DFT results

Compound  System  Theory  Remark  Result
Si-O bond-breaking step in wet etching of SiGe (modeled by the Si(GeH3)3-OH cluster) by liquid water  associative mechanism, in pure water, 3 extra water molecules treated explicitly  ωB97M-V/SMD//B3LYP-D4  this method missed its lab check; the vibrations don't confirm a saddle  Eel(TS1) − Eel(separated reactants) for Si–O bond formation with H transfer 34.8 kJ/mol
Si–O bond cleavage in the hafnium silicate cluster model Si(OH)3–OHf(OH)3 by F⁻ in aqueous solution  3 additional explicit water molecules, 1 M etchant, associative mechanism  ωB97M-V/SMD//B3LYP-D4  this method missed its lab check; includes the metal's uptake of water; the metal may hold too few waters; forms with a further bridge, which can be much lower, were left out  electronic energy of transition state 1 (silicon–fluorine bond formation) referenced to the infinitely separated reactants -109.0 kJ/mol; electronic energy change from the separated reactants to the first intermediate (adduct) -117.2 kJ/mol; electronic energy of TS2 (2 H transfers) relative to the separated reactants -72.7 kJ/mol; electronic energy of the adduct intermediate IM2 with respect to the separated reactants -122.5 kJ/mol; TS3 electronic energy (Si-O bond breaks, vs. free reactants) -103.5 kJ/mol
aqueous cleavage of the Si-Sb bond of SiF3-SbH2 (a cluster model of antimony-doped silicon) by F⁻  3 additional explicit water molecules, 1 M etchant, associative mechanism  ωB97M-V/SMD//B3LYP-D4  this method missed its lab check; no saddle was found, so a constrained structure stands in for it  electronic energy of transition state 1 (silicon–fluorine bond formation) referenced to the infinitely separated reactants -25.2 kJ/mol
the aqueous cleavage of the In-P bond of InCl2(H2O)-PH2 (a cluster model of InP) by HF  3 further explicit waters, etchant at 1 mol/L, a path on which the metal first binds the new group  ωB97M-V/SMD//B3LYP-D4  this method missed its lab check; includes the metal's uptake of water; the metal may hold too few waters  hydrogen-transfer TS1 electronic energy relative to separated reactants 4.5 kJ/mol; electronic energy of the first intermediate relative to the separated reactants (with the bond whole and no new group other than water on the metal) -55.7 kJ/mol